According to r2SCAN+rVV10, polar o-ZrO2 with 6.25% of the cations replaced by Ti (film orientation (001), biaxial strain -3%, one Zr30Ti2O64 SQS, switching path: uniform, via Pbcm, oxygen through the cation planes) (remark: this method missed its lab check; real films switch at far lower fields) has an intrinsic coercive field from the path's steepest slope (forward) of 12.7 MV/cm and an intrinsic coercive field from the path's steepest slope (backward) of 12.8 MV/cm.

According to r2SCAN+rVV10, HfO2 in the polar orthorhombic Pca2_1 structure doped with Sn at 6.25% of cation sites and containing uncompensated O vacancies at 3.12% of O sites (zero stress, single Hf30Sn2O62 SQS, homogeneous polarization switching via the tetragonal phase) (remark: this method missed its lab check; the tetragonal structure is distorted; real films switch at far lower fields) has an intrinsic coercive field from the path's steepest slope (forward) of 15.4 MV/cm and an intrinsic coercive field from the path's steepest slope (backward) of 10.0 MV/cm.

At the r2SCAN level, Pca21-phase HfO2 with yttrium on 6.25% of its cation sites, 1.56% of its O sites vacant to compensate and a further 1.56% vacant without compensation (zero stress, single Hf30Y2O62 SQS, homogeneous polarization switching via Pbcm, O ions crossing the cation planes) (remark: the same calculation in r2SCAN+rVV10 missed its lab check; real films switch at far lower fields) shows an intrinsic coercive field from the path's steepest slope (forward) of 20.1 MV/cm and an intrinsic coercive field from the path's steepest slope (backward) of 18.2 MV/cm.

According to LDA, Ga-substituted wurtzite Al0.75Sc0.25N (16.7% cation-site substitution) (no applied stress, one quasirandom Al28Sc12Ga8N48 supercell, single-domain homogeneous reversal by way of the h-BN-type structure) (remark: the same calculation in r2SCAN+rVV10 missed its lab check; real films switch at far lower fields) has an intrinsic coercive field from the path's steepest slope (forward) of 17.2 MV/cm and an intrinsic coercive field from the path's steepest slope (backward) of 16.8 MV/cm.